Calculated properties

1. low-density non-crystalline InGaZnO4 (mass density 5.24 g/cm³), Zn atom (neighbours O at 1.95, 2.03 and 2.09 Å; H at 1.53 Å; nearest metal Zn at 2.96 Å; 1.53 Å from the defect) at an O vacancy holding one H (charge -1; as H on metal; the missing O was bonded to 2 In and 1 Zn; nearest metals In at 1.6 Å, In at 1.8 Å, Zn at 2.2 Å, Zn at 2.6 Å and In at 3.4 Å): r2SCAN ΔSCF (remark: not checked against measurements; a learned potential made the glass; metals trap two of the electrons, and in HSE06 such forms are almost never as stable as charge +1; without the cell's charged background, about 0.2 eV higher per unit of positive charge) Zn 2p core-level shift (CLS) from the mean Zn binding energy in the pristine film 0.18 eV